Crystal	Symmetry	Method	Remark	Result
Na2Ni2B12O21	#15	r2SCAN+U	-	elastic constant C44 34.4 GPa; elastic constant C55 48.4 GPa; elastic constant C66 71.5 GPa; elastic constant C15 2.8 GPa; elastic constant C25 5.0 GPa; elastic constant C35 -6.3 GPa
K2MnF6	P63mc	r2SCAN+U	-	elastic constant C11 53.0 GPa; elastic constant C12 19.6 GPa; elastic constant C13 17.8 GPa; elastic constant C33 46.1 GPa; elastic constant C44 14.0 GPa
ScMgPd4In2	R-3m	r2SCAN meta-GGA	-	elastic constant C11 197 GPa; elastic constant C12 95.9 GPa; elastic constant C13 81.8 GPa; elastic constant C33 218 GPa; elastic constant C44 33.6 GPa; elastic constant C14 -19.2 GPa
TiV2Te6	#12	r2SCAN+rVV10	-	elastic constant C46 6.4 GPa
ordered Zr0.8Ti0.2N	#87	r2SCAN meta-GGA	-	elastic constant C16 34.5 GPa
Th3B2C3	#10	r2SCAN meta-GGA	-	elastic constant C11 181 GPa; elastic constant C12 89.8 GPa; elastic constant C13 53.9 GPa; elastic constant C22 237 GPa; elastic constant C23 54.0 GPa; elastic constant C33 345 GPa
Nb5C2	#15	r2SCAN meta-GGA	-	elastic constant C46 -25.9 GPa
Ca2RhIn	Cm	r2SCAN+rVV10	-	elastic constant C46 10.6 GPa
AgPtF6	#2	r2SCAN meta-GGA	-	elastic constant C11 49.6 GPa; elastic constant C12 19.9 GPa; elastic constant C13 28.9 GPa; elastic constant C22 51.0 GPa; elastic constant C23 33.2 GPa; elastic constant C33 63.4 GPa
Mg3Pd2Au3	#47	r2SCAN meta-GGA	-	elastic constant C44 59.2 GPa; elastic constant C55 60.7 GPa; elastic constant C66 45.3 GPa
Y2MgZn4Al3	#115	r2SCAN meta-GGA	-	elastic constant C11 134 GPa; elastic constant C12 35.9 GPa; elastic constant C13 58.7 GPa; elastic constant C33 117 GPa; elastic constant C44 48.2 GPa; elastic constant C66 53.1 GPa
Mn2FePd8	#12	r2SCAN meta-GGA	-	elastic constant C46 0.9 GPa
InIrSe3	#148	r2SCAN+rVV10	-	elastic constant C11 125 GPa; elastic constant C12 51.7 GPa; elastic constant C13 31.7 GPa; elastic constant C33 59.2 GPa; elastic constant C44 17.1 GPa; elastic constant C14 -1.8 GPa
ZnSn2O5	#63	r2SCAN meta-GGA	-	elastic constant C44 47.7 GPa; elastic constant C55 67.5 GPa; elastic constant C66 35.7 GPa
Ti4SiC2	#63	r2SCAN meta-GGA	-	elastic constant C11 330 GPa; elastic constant C12 133 GPa; elastic constant C13 117 GPa; elastic constant C22 296 GPa; elastic constant C23 131 GPa; elastic constant C33 317 GPa
Co2Ga	#62	r2SCAN meta-GGA	-	elastic constant C44 119 GPa; elastic constant C55 30.2 GPa; elastic constant C66 115 GPa
ZnIn2Ga6	#10	r2SCAN meta-GGA	-	elastic constant C46 0.9 GPa
Ru5Al4Sn	P4/mmm	r2SCAN meta-GGA	-	elastic constant C11 352 GPa; elastic constant C12 146 GPa; elastic constant C13 154 GPa; elastic constant C33 355 GPa; elastic constant C44 126 GPa; elastic constant C66 122 GPa
SrCo6O11	#194	r2SCAN+U	-	elastic constant C11 381 GPa; elastic constant C12 144 GPa; elastic constant C13 112 GPa; elastic constant C33 291 GPa; elastic constant C44 100 GPa
Y5Ga2	#15	r2SCAN meta-GGA	-	elastic constant C11 90.7 GPa; elastic constant C12 27.2 GPa; elastic constant C13 37.3 GPa; elastic constant C22 79.5 GPa; elastic constant C23 43.9 GPa; elastic constant C33 101 GPa
C16H4F10N4	#2	r2SCAN+rVV10	-	elastic constant C45 1.8 GPa; elastic constant C46 0.3 GPa; elastic constant C56 2.7 GPa
Ba2O(SO4)	#12	r2SCAN meta-GGA	-	elastic constant C44 3.7 GPa; elastic constant C55 24.3 GPa; elastic constant C66 19.3 GPa; elastic constant C15 5.8 GPa; elastic constant C25 0.7 GPa; elastic constant C35 -10.5 GPa
C22H18CuN2O18Yb2	#2	r2SCAN+rVV10	-	elastic constant C44 11.5 GPa; elastic constant C55 17.5 GPa; elastic constant C66 14.8 GPa; elastic constant C14 -0.6 GPa; elastic constant C15 11.9 GPa; elastic constant C16 6.6 GPa
Sc5MgAl6	#71	r2SCAN meta-GGA	-	elastic constant C44 93.0 GPa; elastic constant C55 14.1 GPa; elastic constant C66 94.7 GPa
BaRhAl4Si2	#123	r2SCAN meta-GGA	-	elastic constant C11 163 GPa; elastic constant C12 55.8 GPa; elastic constant C13 57.6 GPa; elastic constant C33 153 GPa; elastic constant C44 59.4 GPa; elastic constant C66 59.9 GPa
Mg13Ag2	#2	r2SCAN meta-GGA	-	elastic constant C24 9.0 GPa; elastic constant C25 8.1 GPa; elastic constant C26 -4.3 GPa; elastic constant C34 -15.4 GPa; elastic constant C35 5.0 GPa; elastic constant C36 3.4 GPa
Mg2CuGa3	#25	r2SCAN meta-GGA	-	elastic constant C11 62.0 GPa; elastic constant C12 52.5 GPa; elastic constant C13 38.4 GPa; elastic constant C22 131 GPa; elastic constant C23 61.8 GPa; elastic constant C33 143 GPa
BaCuCo2F8	#2	r2SCAN+U	-	elastic constant C45 7.2 GPa; elastic constant C46 0.2 GPa; elastic constant C56 5.8 GPa
C7H9ClN4O4S	#2	r2SCAN+rVV10	-	elastic constant C24 5.3 GPa; elastic constant C25 -2.8 GPa; elastic constant C26 1.6 GPa; elastic constant C34 3.6 GPa; elastic constant C35 -5.0 GPa; elastic constant C36 -1.2 GPa
AgCrS2	#194	r2SCAN meta-GGA	-	elastic constant C11 111 GPa; elastic constant C12 34.3 GPa; elastic constant C13 51.5 GPa; elastic constant C33 258 GPa; elastic constant C44 5.1 GPa
ScPd2Zn2	#12	r2SCAN meta-GGA	elastically unstable	elastic constant C11 148 GPa; elastic constant C12 90.6 GPa; elastic constant C13 62.2 GPa; elastic constant C22 214 GPa; elastic constant C23 58.2 GPa; elastic constant C33 219 GPa
CaMn(PO4)2	#12	r2SCAN+U	-	elastic constant C11 150 GPa; elastic constant C12 61.8 GPa; elastic constant C13 33.3 GPa; elastic constant C22 280 GPa; elastic constant C23 66.2 GPa; elastic constant C33 134 GPa